DFT results

Formula	Space group	System	Theory	Result
orthorhombic Ga₂AlPAs₂	#44	-1% isotropic strain within the (001) plane	GFN1-xTB (tight binding)	strain energy per atom 1.341 meV per atom; mean in-plane stress σ∥ (positive = tensile) -0.961 GPa
rhombohedral MoTiSi₂	#166	-	PET-OMat-S (machine-learned potential)	V/N 16.0 A^3/atom